Calculated properties

* Ti3Rh4Au (No. 123): r2SCAN electric field gradient (EFG) Vzz at gold nuclei -2.78 ×10²¹ V/m², EFG asymmetry (Au) 0.00, magnitude of the Au quadrupole coupling constant 36.7 MHz, highest-frequency Au NQR line 18.4 MHz
* Zr2Co3Cu (No. 194): r²SCAN with spin–orbit coupling Zr orbital moment for magnetization along the c axis -0.011 μ_B, orbital contribution to the Zr magnetic moment with spins oriented along the a axis -0.020 μ_B
* γ-BaP2O6, 600 K: r2SCAN median mean free path of heat carriers 1.5 nm, thermal-conductivity-weighted median phonon lifetime 1.1 ps
* ordered ZnSe0.5S0.5 (No. 160), selenium interstitial (Se(i)): r²SCAN with HSE06 band edges zero-phonon line (ZPL) for electron capture at q = +1 2.34 eV, structural relaxation energy after a defect of charge +1 captures an electron 0.34 eV, mean phonon energy ħω for electron capture at q = +1 28 meV, photoluminescence peak energy for radiative recombination of a conduction-band electron with the defect in charge state +1 2.00 eV, PL FWHM (300 K, electron capture, initial charge +1) 0.33 eV
* ullmannite-type IrSbSe: r2SCAN (remark: signs depend on the cell's orientation) SHG tensor component d14 -2.23 pm/V
* NiS(10-11) (R3m) on top of Nb2O5(100) (C2/c): r²SCAN+rVV10 (remark: this method failed a lab check: work of separation) ideal work of separation 0.64 J m-2
* La4Rh3Pt (No. 25): r2SCAN electric field gradient (EFG) Vzz at platinum nuclei 21.3 ×10²¹ V/m², EFG asymmetry (Pt) 0.74
* KCu4AsS4 (No. 4), using the r²SCAN-relaxed structure: G0W0 from HSE06 theoretical minimum vertical gap between the valence and conduction bands 2.66 eV
* Cu2HgSnTe2S2 (No. 5): r²SCAN+rVV10 magnitude of the Hg quadrupole coupling constant 35.8 MHz, highest-frequency Hg NQR line 17.9 MHz
* Ag2IrF6 (P42/mnm): r2SCAN electric field gradient (EFG) Vzz at silver nuclei 3.85 ×10²¹ V/m², EFG asymmetry (Ag) 0.56, electric field gradient (EFG) Vzz at iridium nuclei -44.2 ×10²¹ V/m², EFG asymmetry (Ir) 0.19, magnitude of the Ir quadrupole coupling constant 872 MHz, highest-frequency Ir NQR line 438 MHz
* Cr3Pd2 (No. 12): r2SCAN E_hull 93 meV per atom, density of states at the Fermi level 0.60 per eV per atom, unrenormalised electronic heat capacity coefficient 7.00 mJ/(mol K²)
* Pu2N2Se (No. 164): r2SCAN average volume per atom 17.8 Å3/atom
* TaVRu (I4mm): r²SCAN with spin–orbit coupling orbital contribution to the Ta magnetic moment with spins oriented along the a axis -0.008 μ_B
* VFeB3 (No. 63): r²SCAN with spin–orbit coupling magnetocrystalline anisotropy constant 0.34 MJ/m³, anisotropy energy E_ani 0.084 meV per magnetic atom
* ScIrSi3 (No. 107), 193Ir Mössbauer parameters: r2SCAN Ir quadrupole splitting -1.35 mm/s, electric field gradient (EFG) Vzz at iridium nuclei -8.73 ×10²¹ V/m², EFG asymmetry (Ir) 0.00
* Sc3InS6 (R3): r2SCAN polaron-renormalised hole mass 1.0 m0
* Pa-3 PtAs2(100) on P63cm YInO3(10-10): r²SCAN+rVV10 with HSE06 band edges (remark: this method missed its lab check) Ec(film) - Ec(substrate) -0.45 eV
* amorphous Sc0.9Mg0.1O1.24N0.14 on GaP: r2SCAN (remark: a learned potential made the glass; this method failed its lab check) gate dielectric density 3.594 g/cc, relative permittivity of the insulating film at optical frequencies 4.354
* CdGaON (No. 29), nitrogen-site sulfur (S(N)), chemical potentials set by the host's decomposition products: r²SCAN with HSE06 band edges (remark: further charges may be stable) formation energy at the VBM for charge state +1 -0.41 eV, formation energy at the VBM for charge state 0 1.23 eV
* Ba3TiIr2O9 (No. 194), 193Ir Mössbauer parameters: r2SCAN Ir quadrupole splitting 1.34 mm/s, electric field gradient (EFG) Vzz at iridium nuclei 8.69 ×10²¹ V/m², EFG asymmetry (Ir) 0.00
* CrNiSb2 (No. 164): r²SCAN with spin–orbit coupling Cr orbital moment for magnetization along the c axis -0.011 μ_B, orbital contribution to the Cr magnetic moment with spins oriented along the a axis -0.006 μ_B
* Li3CeNp2S6 (No. 12): r²SCAN shifted to the HSE06 gap theoretical optical absorption onset relative to Eg 0.84 eV, direct absorption onset at α = 10 μm⁻¹ 2.34 eV, α_dir(589 nm) 0.83 per μm, ideal PCE at 0.5 μm absorber thickness (direct transitions only) 15.6 %
* CsPu3O9 (No. 65): r2SCAN formation energy per atom -2.66 eV atom⁻¹
* ordered Ge0.25Si0.75 (No. 115), germanium-site nitrogen (N(Ge)): HSE06 zero-phonon line (ZPL) for electron capture at q = +1 0.63 eV, structural relaxation energy after a defect of charge +1 captures an electron 0.44 eV, mean phonon energy ħω for electron capture at q = +1 13 meV, Huang–Rhys factor S (lower bound, electron capture, q = +1) 34.6, classical electron capture barrier for charge state +1 0.02 eV
* YNiAuSi2 (No. 119): r2SCAN electric field gradient (EFG) Vzz at gold nuclei -2.75 ×10²¹ V/m², EFG asymmetry (Au) 0.00, magnitude of the Au quadrupole coupling constant 36.4 MHz, highest-frequency Au NQR line 18.2 MHz, electric field gradient (EFG) Vzz at silicon nuclei -0.94 ×10²¹ V/m²
* potarite (PdHg): r2SCAN electric field gradient (EFG) Vzz at mercury nuclei -9.77 ×10²¹ V/m², EFG asymmetry (Hg) 0.00
* CaAl2O4 (No. 14), calcium-on-aluminum antisite (Ca(Al)), 4e (0.3, 0.1, 0.89), under optimal growth conditions for forming this defect: r²SCAN with HSE06 band edges formation energy at the VBM for charge state +1 1.25 eV
* MgF2(110) (P42/mnm)/BAs(111)B (F-43m) junction: r²SCAN+rVV10 with HSE06 band edges Ev(film) - Ev(substrate) -6.78 eV, Ec(film) - Ec(substrate) 1.09 eV
* BaSr2Re2O9 (No. 166): r2SCAN electric field gradient (EFG) Vzz at barium nuclei -4.13 ×10²¹ V/m², EFG asymmetry (Ba) 0.21, magnitude of the Ba quadrupole coupling constant 23.6 MHz, highest-frequency Ba NQR line 11.9 MHz, electric field gradient (EFG) Vzz at strontium nuclei -0.59 ×10²¹ V/m², EFG asymmetry (Sr) 0.14
* Ba2Bi2O7 (Imma), interstitial O, in equilibrium with the phases into which the crystal would decompose: r²SCAN with HSE06 band edges energy of defect formation with the Fermi level at the gap centre 0.31 eV
* Ra2MgPtO6 (Fm-3m): HSE06 largest absolute integrated magnetization in any Pt atomic sphere 0.68 μ_B, largest absolute integrated magnetization in any O atomic sphere 0.19 μ_B
* monoclinic HfO2, tungsten-oxygen pair (W(Hf)–O(i)): r2SCAN (remark: W_Hf–O_i(+2) is lower with its parts further apart) metastable (+2/+1) level relative to the valence band maximum 1.14 eV